Formula	System	Method	Remark	Result
a-InGaZnO4 obtained at a quenching rate of 3 K ps⁻¹	In atom (neighbours O at 2.08, 2.11, 2.17, 2.18, 2.33 and 2.51 Å; nearest metal Ga at 3.18 Å; 3.87 Å from the defect) at interstitial H (charge 0; as H on metal; nearest metals Zn at 1.7 Å, Zn at 1.8 Å, Ga at 2.9 Å, Zn at 3.4 Å and Zn at 3.5 Å)	HSE06 on r2SCAN geometries	a learned potential made the glass; this form is never the stable one in HSE06	s contribution to the local spin moment in the PAW sphere -0.004 electrons; p contribution to the atom's net spin in its projector augmented-wave (PAW) sphere -0.002 electrons; l = 2 spin population in the atom's PAW augmentation sphere 0.001 electrons
amorphous In-Ga-Zn oxide (In:Ga:Zn = 1:3:2)	O atom (neighbours Ga at 1.84 Å (which has 4 O), Ga at 1.87 Å (3 O), Zn at 2.00 Å (4 O); 2.95 Å from the defect) at an O vacancy (charge +1; the missing O was bonded to 2 Ga and 2 Zn; nearest metals Zn at 1.4 Å, Ga at 1.8 Å, Zn at 2.3 Å, Ga at 2.3 Å and Ga at 3.4 Å)	LAK on r2SCAN geometries	a learned potential made the glass; this form is never the stable one in HSE06	s contribution to the local spin moment in the PAW sphere 0.005 electrons; p contribution to the atom's net spin in its projector augmented-wave (PAW) sphere 0.055 electrons
amorphous mixed oxide of indium, gallium and zinc in the atomic proportions 4:2:3	O atom (neighbours Ga at 1.88 Å (which has 4 O), In at 2.19 Å (5 O), In at 2.33 Å (6 O), In at 2.41 Å (6 O); 2.99 Å from the defect) at an O vacancy (charge +1; the missing O was bonded to 1 In and 2 Ga; nearest metals Ga at 1.8 Å, In at 1.9 Å, Ga at 2.9 Å, In at 3.0 Å and Zn at 3.3 Å)	HSE06 on r2SCAN geometries	a learned potential made the glass; this form is never the stable one in HSE06	s contribution to the local spin moment in the PAW sphere 0.004 electrons; p contribution to the atom's net spin in its projector augmented-wave (PAW) sphere 0.059 electrons
a-Ga-Zn-O (cation ratio Ga:Zn = 1:1)	Ga atom (neighbours O at 1.81, 1.85, 1.93 and 1.97 Å; nearest metal Ga at 3.07 Å; 2.13 Å from the defect) at an O vacancy (charge +1; the missing O was bonded to 1 Ga and 3 Zn; nearest metals Zn at 1.9 Å, Zn at 2.0 Å, Zn at 2.1 Å, Ga at 2.1 Å and Ga at 3.2 Å)	LAK on r2SCAN geometries	a learned potential made the glass; this form is never the stable one in HSE06	s contribution to the local spin moment in the PAW sphere 0.001 electrons; p contribution to the atom's net spin in its projector augmented-wave (PAW) sphere 0.001 electrons; l = 2 spin population in the atom's PAW augmentation sphere 0.002 electrons
a-Ga-Zn-O (cation ratio Ga:Zn = 1:5)	O atom (neighbours Ga at 1.82 Å (which has 3 O), Zn at 1.94 Å (4 O), Zn at 2.02 Å (4 O); 5.92 Å from the defect) at an O vacancy holding one H (charge 0; as H on metal; the missing O was bonded to 1 Ga and 3 Zn; nearest metals Ga at 1.7 Å, Zn at 2.2 Å, Zn at 2.3 Å, Zn at 2.7 Å and Zn at 3.3 Å)	DFT-r2SCAN	a learned potential made the glass; it may ionize in a larger cell; this form is never the stable one in HSE06	s contribution to the local spin moment in the PAW sphere 0.005 electrons; p contribution to the atom's net spin in its projector augmented-wave (PAW) sphere 0.086 electrons
amorphous Ga2O3	O atom (neighbours Ga at 1.85 Å (which has 3 O), Ga at 1.87 Å (5 O), Ga at 1.95 Å (5 O); 3.43 Å from the defect) at an O vacancy holding one H (charge 0; as H on metal; the missing O was bonded to 3 Ga; nearest metals Ga at 1.8 Å, Ga at 2.2 Å, Ga at 2.2 Å, Ga at 3.0 Å and Ga at 3.2 Å)	LAK on r2SCAN geometries	a learned potential made the glass; this form is never the stable one in HSE06	s contribution to the local spin moment in the PAW sphere 0.005 electrons; p contribution to the atom's net spin in its projector augmented-wave (PAW) sphere 0.037 electrons